{"formula": "ordered InTe0.75S0.25", "sg": "Cmmm, #65", "case": "(001) in-plane biaxial strain of -0.8%", "xc": "PET-MAD-S 1.6 (machine-learned potential)", "volume [Å³/atom]": 31.2}